Computed values

CO adsorbate on dimerized Si₀.₅Ge₀.₅(100), 2×1 reconstruction, every dimer atom carrying exactly one H, non-dissociative adsorption, θ = 0.82 nm⁻²
functional: r²SCAN+rVV10
remark: one random arrangement of the alloy; at best metastable, as a reacted form is lower in r2SCAN+rVV10
shortest nonbonded C···Ge distance between adsorbate C and surface Ge: 3.55 Å
largest change in d(C–O) from the free to the adsorbed molecule: 0.001 Å